Computed values

Calculations on γ-InSe with HSE yield a computed band gap of 1.15 eV. Experiment gives it a band gap of 1.25 eV (γ, single crystal, 298 K, PL peak energy, exfoliated multilayer flake about 20 nm thick, photoluminescence).